* COOH* on N(CH3)2-precovered Mo(110), 2.7 N(CH3)2 nm⁻², periodic surface cell of 1.12 square nanometres: r2SCAN+rVV10//rev-vdW-DF2 (remark: the same calculation in rev-vdW-DF2 missed its lab check on clean surfaces) formation energy w.r.t. H2O(g) + CH4(g) + H2(g) 0.55 eV, E_ads − E_ads(clean surface), positive if weaker -0.05 eV